Calculated properties

Au$_{2}$CuGa intermetallic (Amm2, orthorhombic) by DFT (r2SCAN) -> Fermi-level DOS projected onto Au 5d orbitals (per eV per Au atom) 0.078, Fermi-level DOS projected onto Cu 3d orbitals (per eV per Cu atom) 0.10, Fermi-level DOS projected onto Ga 4s orbitals (per eV per Ga atom) 0.098, Fermi-level DOS projected onto Ga 4p orbitals (per eV per Ga atom) 0.31
manganese(III) metaphosphate (MnP$_{3}$O$_{9}$) (P2$_{1}$2$_{1}$2$_{1}$, orthorhombic) by r2SCAN+U -> Bader partial charge averaged over Mn sites 2.01 e, Bader partial charge averaged over P sites 3.89 e, Bader partial charge averaged over O sites -1.52 e
CaFeSi4O10 (P4/ncc) by r2SCAN+U -> depth of the opposite-spin VBM below the overall VBM 0.31 eV, energy of the other spin channel's band edge above the conduction band minimum 0.15 eV
Ni$_{4}$Rh$_{3}$Ir$_{2}$ intermetallic (C2/m, monoclinic) by DFT (r2SCAN) -> electronic DOS at the Fermi energy 1.13 per eV per atom
RaCoAm$_{2}$S$_{5}$ (radium cobalt americium sulfide) (I4/mcm, tetragonal) by DFT (r2SCAN) -> Fermi-level DOS projected onto Ra 6d orbitals (per eV per Ra atom) 0.057, Fermi-level DOS projected onto Co 3d orbitals (per eV per Co atom) 0.32, Fermi-level DOS projected onto Am 6d orbitals (per eV per Am atom) 0.091, Fermi-level DOS projected onto Am 5f orbitals (per eV per Am atom) 2.25, Fermi-level DOS projected onto S 3p orbitals (per eV per S atom) 0.24
Ta$_{4}$FeNi intermetallic (P4/mcc, tetragonal) by DFT (r2SCAN) -> Fermi-level DOS projected onto Ta 5d orbitals (per eV per Ta atom) 0.79, Fermi-level DOS projected onto Fe 3d orbitals (per eV per Fe atom) 0.66, Fermi-level DOS projected onto Ni 3d orbitals (per eV per Ni atom) 0.28
cubic cesium strontium chloride by r2SCAN+rVV10 -> elastic tensor component C$_{11}$ 61.0 GPa, elastic tensor component C$_{12}$ 6.8 GPa, elastic tensor component C$_{44}$ 6.7 GPa
Zr$_{3}$Al$_{2}$ intermetallic (P4$_{2}$/mnm, tetragonal) by DFT (r2SCAN) -> ρ × λ (worst axis) 24.1 ×10⁻¹⁶ Ω m²
Ca$_{2}$AuAl$_{3}$ intermetallic (P6$_{3}$/mmc, hexagonal) by DFT (r2SCAN) -> formation energy from the elements -0.55 eV per atom
BaPd$_{2}$Ag$_{3}$ intermetallic (P6/mmm, hexagonal) by DFT (r2SCAN) -> imaginary dielectric function ε$_{2}$ (interband only) at 0.5 eV 9.9, imaginary dielectric function ε$_{2}$ (interband only) at 0.75 eV 15, imaginary dielectric function ε$_{2}$ (interband only) at 1 eV 33, imaginary dielectric function ε$_{2}$ (interband only) at 1.25 eV 23, imaginary dielectric function ε$_{2}$ (interband only) at 1.5 eV 17, imaginary dielectric function ε$_{2}$ (interband only) at 2 eV 9.5
NaCaMn$_{3}$Si$_{5}$O$_{14}$(OH) (P-1, triclinic) by r2SCAN+U shifted to the HSE06 gap -> photon energy at which the direct absorption coefficient reaches 1 μm⁻¹ 5.75 eV, calculated absorption threshold measured from the band-gap energy 1.16 eV, photon energy at which the direct absorption coefficient reaches 10 μm⁻¹ 7.21 eV, absorption coefficient at 589 nm from direct transitions 0.00 per μm, maximum theoretical PV efficiency for a 0.5-micrometer-thick absorber (direct absorption only) 0.0 %
Hf$_{3}$Ti$_{2}$In$_{3}$ intermetallic (P6$_{3}$/mcm, hexagonal) by DFT (r2SCAN) -> Bader partial charge averaged over Hf sites 0.96 e, Bader partial charge averaged over Ti sites 1.00 e, Bader partial charge averaged over In sites -1.62 e